Calculated properties

According to LAK ΔSCF on r²SCAN geometries, a Ga atom (neighbours O at 1.83, 1.83, 1.85 and 1.91 Å; nearest metal Zn at 3.12 Å) in amorphous InGaZnO_x (In/Ga/Zn molar ratio 5/1/6) (non-defective cell, melt-quench realization 1) (remark: not checked against measurements; a learned potential made the glass) has a core-level Ga 2p binding-energy shift (relative to its element's mean in the defect-free film) of -0.16 eV.
At the r²SCAN+rVV10 level, a free-standing (010) film of 6 cation layers cut from antipolar orthorhombic (Pbca) ZrO2 (indexed on a 10.1 × 5.3 × 5.1 Å cell, with 2 × (O replaced by 2 F) on each face per 51 Å² cell) (remark: not checked against measurements) shows a surface energy (mean of both faces, relative to the crystal and free HF and H2O at 0 K) of 0.1 J/m2, an energy relative to the bulk monoclinic (P21/c) phase and free HF and H2O at 0 K of 39.1 meV per cation, an energy of the crystal that it was cut from relative to the bulk monoclinic (P21/c) phase of 21.0 meV per cation, an energy change from the bare film (per O replaced by 2 F, taking up HF and giving off H2O, negative if favorable) of -3.047 eV, a magnitude of the difference between its faces' vacuum levels of 0.00 eV and a change in ionisation energy from the bare film (from the bulk band edge, mean of both faces) of -0.61 eV.
According to DFT-r2SCAN, Al on Si's site next to C on Si's site in 4H-SiC (P63mc) (4H polytype, charge -1, C1 symmetry) has a mean distance from C to 3 C neighbours (for the defect's C) of 1.664 Å and a net spin moment of 0 μB.
At the DFT-r2SCAN level, a Ga atom (with a share of the trapped electrons; neighbours O at 1.82, 2.00 and 2.01 Å; H at 2.18 Å; nearest metal Ga at 2.46 Å; 1.61 Å from the defect) at an O vacancy holding one H (charge -1; as H on metal; the missing O was bonded to 2 Ga and 1 Zn; nearest metals Ga at 1.6 Å, Ga at 1.7 Å, Zn at 2.1 Å, Zn at 2.6 Å and Zn at 3.5 Å) in gallium zinc oxide (amorphous, 1 Ga per 2 Zn) (remark: such values missed their lab check; a learned potential made the glass; metals trap two of the electrons, and in HSE06 such forms are almost never as stable as charge +1) shows a quadrupole coupling C_Q of ⁷¹Ga of -32.5 MHz and a field-gradient asymmetry η of 0.74.
At the optB88-vdW//rev-vdW-DF2 level, surface-bound MoO2Cl on silicon-terminated Mo5Si3(110) (remark: the same calculation in rev-vdW-DF2 missed its lab check on binding energies) shows a harmonic free energy of adsorption at 10 Pa (200 °C) of -2.48 eV, a harmonic free energy of adsorption at 10 Pa (300 °C) of -2.17 eV and a harmonic free energy of adsorption at 10 Pa (400 °C) of -1.86 eV.
According to CCSD(T)//PBE0-D3(BJ), the gas-phase reaction SnCl4(NCMe) → SnCl4 + MeCN (NCMe: acetonitrile) (remark: not checked against measurements) has a bond dissociation enthalpy at 298 K of 22.4 kJ/mol.
According to optB88-vdW//rev-vdW-DF2, adsorbed CN on the Ni-terminated (100) surface of δ-Ni2Si (axis setting b < a < c) (slab cell with a surface area of 1.05 nm²) (remark: not checked against measurements) has a mean formation energy per adsorbate (6.7 per nm², against CH4(g), NH3(g) and H2(g)) of 2.50 eV and a mean formation energy per adsorbate (7.6 per nm², against CH4(g), NH3(g) and H2(g)) of 2.54 eV.
According to ωB97M-V//ωB97X-D3(BJ), the gas-phase dissociative ionization e⁻ + MoOCl(OtBu) → MoOCl⁺ + OtBu + 2 e⁻ (remark: not checked against measurements) has a thermochemical threshold energy at 0 K of 12.50 eV.